Calculations on a C atom (bonded to 3 H and C; 3.7 Å above the adsorbate-free surface's top heavy atom) of intact adsorbed iPrOH on pristine NiAl (110) facet (surface concentration Γ = 1.08 nm⁻²) with r2SCAN ΔSCF on r2SCAN+rVV10 geometries (remark: not checked against measurements) yield an initial-state part of the C 1s shift (relative to C bonded to 3 H and C in gaseous iPrOH, a mean over 2 such atoms, after adding the adsorbate-free surface's work function) of 1.32 eV.
Calculations on a C atom (in C2H5S; bonded to 3 H and C) of reacted EtSH (split into C2H5S (on Ni) and H (on Ni)) on clean Ni(111) (surface concentration Γ = 1.20 nm⁻²) with r2SCAN ΔSCF on r2SCAN+rVV10 geometries (remark: not checked against measurements; other products may be lower) yield an initial-state part of the C 1s shift (relative to C bonded to 3 H and C in gaseous EtSH, after adding the adsorbate-free surface's work function) of 0.98 eV.
Calculations on the C_O–Ti_Zr pair in monoclinic zirconia (charge -2, on the O site with 4 Zr at 2.15 to 2.27 Å, atom: C with 1 Ti at 1.90 Å and 3 Zr at 2.17 to 2.22 Å, part of the defect) with r2SCAN ΔSCF (remark: such values missed their lab check) yield an initial-state component of the C 1s XPS chemical shift, referenced to the carbon interstitial in the +4 charge state of -9.94 eV.
Calculations on a C atom (in C12H15Ru; bonded to H and 2 C; one of 3 alike) of reacted (benzene)(1,3-cyclohexadiene)ruthenium (turned into C12H15Ru (with H from the slab, on Si)) on (2×1)-reconstructed Si0.5Ge0.5(100) with each dimer atom capped by a single H (surface concentration Γ = 0.82 nm⁻²) with r2SCAN ΔSCF on r2SCAN+rVV10 geometries (remark: not checked against measurements; one random arrangement of the alloy; other products may be lower) yield an initial-state part of the C 1s shift (relative to C bonded to H, 2 C and Ru in gaseous Ru(C6H6)(chd), a mean over 6 such atoms) of 0.63 eV.
Calculations on a C atom (bonded to 3 H and C; one of 8 alike) of intact adsorbed Ta(NtBu)(NEt2)3 on clean Mo(110) (surface concentration Γ = 0.65 nm⁻²) with r2SCAN ΔSCF on r2SCAN+rVV10 geometries (remark: not checked against measurements) yield an initial-state part of the C 1s shift (relative to C bonded to 3 H and C in gaseous Ta(NtBu)(NEt2)3, a weighted mean over 9 such atoms, after adding the adsorbate-free surface's work function) of 1.77 eV.
With r2SCAN ΔSCF on r2SCAN+rVV10 geometries, we obtain for a C atom (in C4H10AlO; bonded to H, O and 2 C) of the adsorbed product of the step N-H* + AlMe2(OiPr) → N-AlMe(OiPr)* + CH4 on NH/TiN(111) (1 ML, bulk-continuation N sites) (surface concentration Γ = 1.08 nm⁻²) (remark: not checked against measurements; an idealized termination; the product may have lower forms) an initial-state part of the C 1s shift (relative to C bonded to H, O and 2 C in gaseous AlMe2(OiPr), after adding the adsorbate-free surface's work function) of -0.94 eV.
With r2SCAN ΔSCF on r2SCAN+rVV10 geometries, we obtain for a C atom (in CHO2, which has no bond to the surface; bonded to H and 2 O) of reacted HCOOH (split into CHO2 (with no bond to the surface) and H (on N)) on GaN(0001) with NH2 (θ = 3/4) and NH3 (θ = 1/4) coadsorbed on separate top-layer Ga atoms (surface concentration Γ = 0.95 nm⁻²) (remark: not checked against measurements; the slab has an unscreened polarization field; other products may be lower) a C 1s initial-state CLS relative to the C bonded to H and 2 O in the free HCOOH molecule of -2.27 eV.
Calculations on a C atom (in C7H5CoO2; bonded to O and Co, and to N of the surface) of reacted CoCp(CO)2 (turned into C7H7CoNO2 (with NH2 from the slab, on Hf)) on aminated monoclinic HfO2(001) with 3.8 × 10¹⁴ cm⁻² bridging NH2 and 3.8 × 10¹⁴ cm⁻² bridging OH (surface concentration Γ = 0.95 nm⁻²) with r2SCAN ΔSCF on r2SCAN+rVV10 geometries (remark: not checked against measurements; the surface is metastable, as it has a lower form; other products may be lower) yield an initial-state part of the C 1s shift (relative to C bonded to O and Co in gaseous CoCp(CO)2) of 0.19 eV.